HSE06 predicts that one incorporated water molecule, molecular or as an OH pair, in amorphous Ga-Zn-O with atomic ratio Ga:Zn = 2:1 (mean over sites beside voids) (remark: a learned potential made the glass; not checked against measurements, and a related check on crystals missed) has an energy as two hydroxyls less that as the whole molecule of -0.23 eV.